Calculated properties

tetragonal AlZnAu2 (space group P4mm, No. 99)
functional: DFT (r2SCAN)
net magnetic moment: 0.00 μB per atom